Computed values

HSE06 on r2SCAN+rVV10 geometries gives antipolar orthorhombic (Pbca) HfO2 with Sr on 6.25% of the cation sites and compensating vacancies on 3.12% of the O sites (stress-free, one quasi-random Hf30Sr2O62 cell) (remark: not checked against measurements) a highest occupied energy level vs. that of the polar Pca2_1 polymorph, aligned on the anions of -0.05 eV and a conduction band edge relative to that of the polar Pca21 phase, with levels aligned at the anions of 0.55 eV.

HSE06 on r2SCAN+rVV10 geometries gives Cd-doped tetragonal (P42/nmc) HfO2 with Cd on 6.25% of cation sites and compensating vacancies on 3.12% of O sites (zero stress, one Hf30Cd2O62 special quasirandom structure (SQS)) (remark: not checked against measurements; the tetragonal cell is distorted, and is tetragonal only on average) a highest occupied energy level vs. that of the polar Pca2_1 polymorph, aligned on the anions of -0.09 eV and a conduction band edge relative to that of the polar Pca21 phase, with levels aligned at the anions of 0.45 eV.

HSE06 on r2SCAN+rVV10 geometries predicts that aluminum and niobium co-doped Hf0.5Zr0.5O2, antipolar orthorhombic phase (Pbca), at 12.5% and 12.5% of cation sites, respectively (zero stress, one Hf12Zr12Al4Nb4O64 special quasirandom structure (SQS)) (remark: not checked against measurements) has a highest occupied energy level vs. that of the polar Pca2_1 polymorph, aligned on the anions of -0.03 eV and a conduction band edge relative to that of the polar Pca21 phase, with levels aligned at the anions of -0.25 eV.

HSE06 on r2SCAN+rVV10 geometries predicts that Hf0.75Zr0.25O2 with the antipolar Pbca structure (zero stress, one Hf24Zr8O64 special quasirandom structure (SQS)) (remark: not checked against measurements) has a highest occupied energy level vs. that of the polar Pca2_1 polymorph, aligned on the anions of -0.12 eV and a conduction band edge relative to that of the polar Pca21 phase, with levels aligned at the anions of -0.18 eV.

HSE06 on r2SCAN+rVV10 geometries gives antipolar orthorhombic (Pbca) ZrO2 doped with 3.12 cat.% Ti (zero stress, one Zr31TiO64 special quasirandom structure (SQS)) (remark: not checked against measurements) a highest occupied energy level vs. that of the polar Pca2_1 polymorph, aligned on the anions of -0.12 eV and a conduction band edge relative to that of the polar Pca21 phase, with levels aligned at the anions of -0.08 eV.

HSE06 on r2SCAN+rVV10 geometries gives Bi-doped monoclinic HfO2 (P21/c) with Bi on 12.5% of cation sites and charge-compensating vacancies on 3.12% of O sites (zero stress, one Hf28Bi4O62 special quasirandom structure (SQS)) (remark: not checked against measurements) a highest occupied energy level vs. that of the polar Pca2_1 polymorph, aligned on the anions of 0.18 eV and a conduction band edge relative to that of the polar Pca21 phase, with levels aligned at the anions of 0.14 eV.

HSE06 on r2SCAN+rVV10 geometries predicts that antipolar orthorhombic (Pbca) HfO2 with Al on 12.5% of the cation sites and compensating vacancies on 3.12% of the O sites, with the dopants filling adjacent cation planes in turn, normal to the polar phase's a axis (no applied stress or strain, modeled with a Hf28Al4O62 cell) (remark: not checked against measurements) has a highest occupied energy level vs. that of the polar Pca2_1 polymorph, aligned on the anions of 0.09 eV and a conduction band edge relative to that of the polar Pca21 phase, with levels aligned at the anions of -0.19 eV.

HSE06 on r2SCAN+rVV10 geometries predicts that Ga,F-codoped t-ZrO2 (P42/nmc) with 3.12% Ga on the cation sublattice and 1.56% F on the anion sublattice (zero stress, one Zr31GaO63F special quasirandom structure (SQS)) (remark: not checked against measurements) has a highest occupied energy level vs. that of the polar Pca2_1 polymorph, aligned on the anions of -0.17 eV and a conduction band edge relative to that of the polar Pca21 phase, with levels aligned at the anions of 0.03 eV.

HSE06 on r2SCAN+rVV10 geometries predicts that Ta/N co-doped ZrO2 (antipolar o-phase, Pbca, 3.12% Ta on cation sites, 1.56% N on anion sites) (zero stress, one Zr31TaO63N special quasirandom structure (SQS)) (remark: not checked against measurements) has a highest occupied energy level vs. that of the polar Pca2_1 polymorph, aligned on the anions of -0.20 eV and a conduction band edge relative to that of the polar Pca21 phase, with levels aligned at the anions of -0.13 eV.

HSE06 on r2SCAN+rVV10 geometries predicts that monoclinic (P21/c) Hf0.5Zr0.5O2 with La on 6.25% of cation sites and F on 3.12% of anion sites (zero stress, one Hf15Zr15La2O62F2 special quasirandom structure (SQS)) (remark: not checked against measurements) has a highest occupied energy level vs. that of the polar Pca2_1 polymorph, aligned on the anions of 0.00 eV and a conduction band edge relative to that of the polar Pca21 phase, with levels aligned at the anions of -0.18 eV.

HSE06 on r2SCAN+rVV10 geometries gives tetragonal (P42/nmc) ZrO2 with Gd on 6.25% of the cation sites, Ga on 6.25% of the cation sites and compensating vacancies on 3.12% of the O sites (stress-free, one quasi-random Zr28Gd2Ga2O62 cell) (remark: not checked against measurements; 4f levels left out) a highest occupied energy level vs. that of the polar Pca2_1 polymorph, aligned on the anions of -0.10 eV and a conduction band edge relative to that of the polar Pca21 phase, with levels aligned at the anions of 0.30 eV.

HSE06 on r2SCAN+rVV10 geometries gives monoclinic (P21/c) HfO2 with Fe on 12.5% of the cation sites and compensating vacancies on 3.12% of the O sites (stress-free, one quasi-random Hf28Fe4O62 cell) (remark: not checked against measurements) a highest occupied energy level vs. that of the polar Pca2_1 polymorph, aligned on the anions of -0.06 eV and a conduction band edge relative to that of the polar Pca21 phase, with levels aligned at the anions of 0.09 eV.

HSE06 on r2SCAN+rVV10 geometries predicts that m-phase ZrO2 (P21/c) containing scandium at 6.25% and niobium at 6.25% of all cations (zero stress, one Zr28Sc2Nb2O64 special quasirandom structure (SQS)) (remark: not checked against measurements) has a highest occupied energy level vs. that of the polar Pca2_1 polymorph, aligned on the anions of -0.01 eV and a conduction band edge relative to that of the polar Pca21 phase, with levels aligned at the anions of -0.10 eV.

HSE06 on r2SCAN+rVV10 geometries predicts that antipolar o-ZrO2 (Pbca) with 12.5% Nd cation substitution compensated by 3.12% vacancies on the O sublattice (zero stress, one Zr28Nd4O62 special quasirandom structure (SQS)) (remark: not checked against measurements; the polar phase is strongly distorted; 4f levels left out) has a highest occupied energy level vs. that of the polar Pca2_1 polymorph, aligned on the anions of -0.08 eV and a conduction band edge relative to that of the polar Pca21 phase, with levels aligned at the anions of -0.07 eV.

HSE06 on r2SCAN+rVV10 geometries predicts that HfO2 with the antipolar Pbca structure (unstrained) (remark: not checked against measurements) has a highest occupied energy level vs. that of the polar Pca2_1 polymorph, aligned on the anions of -0.12 eV and a conduction band edge relative to that of the polar Pca21 phase, with levels aligned at the anions of -0.20 eV.

HSE06 on r2SCAN+rVV10 geometries gives tetragonal (P42/nmc) ZrO2 with Ge on 3.12% of the cation sites and uncompensated vacancies on 3.12% of the O sites (stress-free, one quasi-random Zr31GeO62 cell) (remark: not checked against measurements) a highest occupied energy level vs. that of the polar Pca2_1 polymorph, aligned on the anions of 0.94 eV and a conduction band edge relative to that of the polar Pca21 phase, with levels aligned at the anions of 0.41 eV.